DFT results

[PBE0@PBE] InTe, two-dimensional (2D) nanosheet: VBM depth below vacuum = 6.15 eV
[HSE06@PBE] HfSSe5Sn2, two-dimensional (2D) nanosheet, -0.5% uniaxial strain along the shortest lattice vector (remark: doubtful): VBM depth below vacuum = 6.40 eV
[HSE06] SeTeW, two-dimensional (2D) nanosheet, uniaxial strain of -1% in the sheet plane, transverse to the shortest primitive vector: VBM depth below vacuum = 5.12 eV
[PBEsol] Se2Zr, two-dimensional (2D) nanosheet: VBM depth below vacuum = 5.53 eV
[HSE06@PBE] PtSSe, sheet (remark: doubtful): VBM depth below vacuum = 6.89 eV
[HSE06] SnPbSSe, sheet (remark: doubtful): VBM depth below vacuum = 3.80 eV
[PBEsol] HfSSe, two-dimensional (2D) nanosheet, biaxial strain ε_∥ = +1% (remark: doubtful): VBM depth below vacuum = 5.76 eV
[PBE] BiLaOS2, two-dimensional (2D) nanosheet: VBM depth below vacuum = 5.26 eV
[WC] S4SnZr, two-dimensional (2D) nanosheet: VBM depth below vacuum = 6.59 eV
[HSE06] ordered Mg0.5Cd0.5I1.25Cl0.75, two-dimensional (2D) nanosheet, biaxial strain ε_∥ = +1%: VBM depth below vacuum = 6.82 eV
[WC] SSeW, two-dimensional (2D) nanosheet, +2% uniaxial strain along the shortest lattice vector: VBM depth below vacuum = 5.44 eV
[PBE0@PBE] BiSbTe3, sheet, -1% biaxial strain in its plane (remark: doubtful: the step to a band edge, which was taken from another method's bands, may not hold here): VBM depth below vacuum = 5.43 eV
[r2SCAN] ordered GaTe0.5Se0.5, two-dimensional (2D) nanosheet (remark: doubtful): VBM depth below vacuum = 5.80 eV
[PBEsol] ZrTe2O8, sheet: VBM depth below vacuum = 9.02 eV
[RPBE] BiInSb4Se6Te3, two-dimensional (2D) nanosheet, biaxial strain ε_∥ = +4.8% (remark: doubtful): VBM depth below vacuum = 5.47 eV
[LDA] BrCu, two-dimensional (2D) nanosheet, with the lattice vectors of CuI: VBM depth below vacuum = 5.45 eV
[r2SCAN+SOC] O2W, two-dimensional (2D) nanosheet: VBM depth below vacuum = 6.57 eV
[PBEsol] PdTe2, two-dimensional (2D) nanosheet, biaxial strain ε_∥ = -2%: VBM depth below vacuum = 5.09 eV
[LDA] Pb2SSe, sheet, -2% uniaxial strain in its plane, at right angles to a shortest lattice vector (remark: doubtful): VBM depth below vacuum = 4.59 eV
[PBE] InSbSeTe2, two-dimensional (2D) nanosheet: VBM depth below vacuum = 5.03 eV
[LAK] ordered Sb2Se1.5Te1.5, two-dimensional (2D) nanosheet, +2.25% uniaxial strain along the shortest lattice vector: VBM depth below vacuum = 5.28 eV
[LDA] MgS2Sn, two-dimensional (2D) nanosheet, +4% uniaxial strain along the shortest lattice vector, other dimensions fixed (remark: doubtful): VBM depth below vacuum = 6.18 eV
[HSE06@PBE] As2Se3, two-dimensional (2D) nanosheet, +0.8% uniaxial strain along the shortest lattice vector: VBM depth below vacuum = 5.65 eV
[PBE] ordered Hf0.5Zr0.5SeTe, two-dimensional (2D) nanosheet, biaxial strain ε_∥ = +1.5%: VBM depth below vacuum = 4.92 eV